First-principles data

Formula  Symmetry  Case  Method  Remark  Result  expt.
trigonal Cd3BeSn2Se6  P3m1  -  r²SCAN  doubtful: the gap is so narrow that the bands may be inverted  hole conductivity effective mass (directional harmonic mean) 0.423 m_e  -
wurtzite ZnSe  P6_3mc  -2.25% uniaxial strain along [1-100]  r²SCAN  -  hole conductivity effective mass (directional harmonic mean) 0.346 m_e; strain-induced change in total energy 2.905 meV per atom; axial stress under uniaxial loading (tensile positive) -1.798 GPa  unstrained ZnSe (zincblende, F-43m): hole mass 0.6 m_e (300 K)